When TiNiAl<sub>6</sub> (#5) is calculated with TM (remark: doubtful: it includes the strain energy of another functional's geometry), the formation energy per atom is -0.29 eV atom⁻¹.

We ran DFT (PBEsol) on Ru2Co8In5Ga (I4/mmm) and found that its formation energy per atom is 0.13 eV atom⁻¹.

When Cd<sub>2</sub>Hg<sub>3</sub>S<sub>2</sub>Se<sub>3</sub> (#8) is calculated with BLYP+D3 (remark: doubtful: it includes the strain energy of another functional's geometry), the formation energy per atom is -0.55 eV atom⁻¹.

When NbWNi<sub>2</sub>Ge<sub>2</sub> (#31) is calculated with DFT (r2SCAN), the formation energy per atom is -0.28 eV atom⁻¹.

We ran DFT (r2SCAN) on Mg<sub>3</sub>ZnCd<sub>2</sub>S<sub>3</sub>Se<sub>3</sub> (#8) and found that its formation energy per atom is -1.19 eV atom⁻¹.

We ran DFT (LDA) on Ca<sub>2</sub>ScBiO<sub>6</sub> (#14) (remark: doubtful: it includes the strain energy of another functional's geometry) and found that its formation energy per atom is -2.86 eV atom⁻¹.

We ran PET-OMat-S (machine-learned potential) on SrGa<sub>2</sub>Si<sub>2</sub> (#164) and found that its formation energy per atom is -0.22 eV atom⁻¹.

We ran DFT (r2SCAN) on Ba<sub>3</sub>SrTa<sub>2</sub>O<sub>9</sub> (#164) and found that its formation energy per atom is -3.31 eV atom⁻¹.